DFT results

At the HSE06 (partly with r²SCAN force constants) + T-matrix and Boltzmann transport level, the point defect $\mathrm{Ga_{C}}$ in 4H-carborundum (4H polytype, hexagonal carbon site, q = +2, 3 unpaired spins, without phonon-carrier scattering, defect density 1e20 cm⁻³, orientation-averaged) (remark: the same calculation in r2SCAN missed its lab check on dopants that give free carriers; leaves out scattering by the defect's spin or reorientation; from a small supercell, whose images affect the defect strongly) shows a lattice thermal conductivity at 300 K with defect scattering from the mass difference only of 218 W/m·K.